According to r2SCAN meta-GGA, the Al–Sr complex (Al_Hf–Sr_Hf) in monoclinic HfO2 (space group P21/c) (charge -3) (remark: such values missed their lab check) has an initial-state O 1s core-level binding-energy shift relative to the perfect crystal (single atom 3.3 Å from the defect center, lower value of the 2 inequivalent sites at that distance) of -1.22 eV, an O 1s BE shift vs. defect-free bulk in the initial-state approximation (single atom 3.3 Å from the defect centre, higher-valued of 2 environments at this distance) of -1.11 eV, an initial-state O 1s core-level binding-energy shift relative to the perfect crystal (single atom 3.4 Å from the defect center, lower value of the 2 inequivalent sites at that distance) of -1.51 eV, an O 1s BE shift vs. defect-free bulk in the initial-state approximation (single atom 3.4 Å from the defect centre, higher-valued of 2 environments at this distance) of -0.75 eV, an O 1s initial-state CLS (binding-energy scale, perfect-crystal reference) of one atom at a distance of 3.8 Å from the defect centre of -0.51 eV and an O 1s initial-state CLS (binding-energy scale, perfect-crystal reference) of one atom at a distance of 4.0 Å from the defect centre of -0.92 eV.